First-principles data

aluminum(100) (Fm-3m) contact on Ca2ZnN2(001) (I4/mmm) by r2SCAN+rVV10 with HSE06 band edges (remark: this method failed a lab check: a barrier's change between two metals on one substrate) -> electron injection barrier 0.630 eV, hole injection barrier 0.969 eV
I4/mmm TaNi2(110) on Pnma InSbS3(001) by r2SCAN+rVV10 with HSE06 band edges (remark: this method failed a lab check: a barrier's change between two metals on one substrate) -> electron injection barrier 0.249 eV, hole injection barrier 1.90 eV